Q: What does PBE0@PBE give for the (100) surface of tetragonal YOCl [P4/nmm] (5.9 Å film)?
A: The VBM depth below vacuum is 8.11 eV.

Task: estimate the DFT (PBEsol) result for the (11-20) facet of gallium aluminum nitride (GaAl3N4) [P3m1] (film thickness 7.8 Å).
Answer: VBM depth below vacuum 5.71 eV

Q: What does HSE06@PBE give for a (0001)-oriented film of silica (approximately 7 Å thick, with Se on the outermost O sites)?
A: The VBM depth below vacuum is 7.16 eV.

Q: What does DFT (PBEsol) give for the (11-20) surface of SnSi3C4 [P3m1] (6.4 Å film)?
A: The VBM depth below vacuum is 5.32 eV.

Task: estimate the AM05 result for the (0001) surface of beta-Si3N4 [P63/m] (7.3 Å film).
Answer: VBM depth below vacuum 5.64 eV

Q: What does hybrid DFT (HSE06) give for the (11-20) surface of CuPt-ordered In2AsSb [R3m] (6.7 Å film)?
A: The VBM depth below vacuum is 5.08 eV.

Task: estimate the HSE06@PBE result for a freestanding sheet of α-tin monosulfide (3 ML).
Answer: VBM depth below vacuum 4.79 eV
In experiments on SnS (Pnma), the ionisation energy is 4.71 eV (single crystal, 300 K, XPS).

Q: What does DFT (r2SCAN) give for the Pb4S2SeTe(1 0 0) surface [C2/m] (film thickness 14.1 Å)?
A: The VBM depth below vacuum is 5.54 eV.

Task: estimate the DFT (PBE) result for the B1 cesium iodide(1 1 0) surface (film thickness 8.3 Å).
Answer: VBM depth below vacuum 4.96 eV
As measured, CsI (Pm-3m) has an ionisation energy of 6.45 eV (photoelectric threshold).

Task: estimate the TPSS result for a sheet of Sc2Ge2S5.
Answer: VBM depth below vacuum 5.98 eV

Q: What does DFT (PBEsol) give for the (11-20) facet of indium aluminum oxide (InAlO3) [R3c] (film thickness 5.2 Å)?
A: The VBM depth below vacuum is 6.46 eV.

Q: What does rev-vdW-DF2 give for a freestanding sheet of boron nitride [P-6m2] (2 ML) (remark: doubtful)?
A: The VBM depth below vacuum is 6.04 eV.